When Ca5Re2N6 [C2/c] is calculated with r²SCAN, the density is 5.37 g/cm³, the energy above competing phases is 118 meV/atom and the cohesive energy is 5.06 eV/atom.

We ran r²SCAN on ZrCrMn [Pm] and found that its density is 6.60 g/cm³, its energy above competing phases is 59 meV/atom, its cohesive energy is 4.16 eV/atom and its states at Fermi level is 0.69 per eV per atom.

We ran r²SCAN on HfTiN2 [R-3m] and found that its density is 9.95 g/cm³, its energy above competing phases is 41 meV/atom, its cohesive energy is 7.05 eV/atom and its states at Fermi level is 0.39 per eV per atom.

We ran r²SCAN+U on LiNiP3O9 [R3] and found that its density is 2.53 g/cm³ and its energy above competing phases is 51 meV/atom.

We ran r²SCAN+rVV10 on α-Si3N4 [P31c] and found that its density is 3.20 g/cm³, its energy above competing phases is -515 meV/atom and its cohesive energy is 6.14 eV/atom. As measured, Si3N4 (P31c) has a density of 3.2 g/cm³ (α, 300 K) and a cohesive energy of 3993.2 kJ/mol, or 5.9124 eV per atom (α).

We ran r²SCAN on Sc5Bi3 [Pnma] and found that its density is 7.16 g/cm³, its energy above competing phases is -3 meV/atom, its cohesive energy is 4.08 eV/atom and its states at Fermi level is 0.73 per eV per atom.

When Sn2Te5 [R3m] is calculated with rev-vdW-DF2, the density is 6.39 g/cm³, the energy above competing phases is 29 meV/atom and the states at Fermi level is 0.09 per eV per atom.

When Sm2CuS [Cmcm] is calculated with r²SCAN+rVV10, the density is 7.20 g/cm³, the energy above competing phases is 9 meV/atom and the states at Fermi level is 0.49 per eV per atom.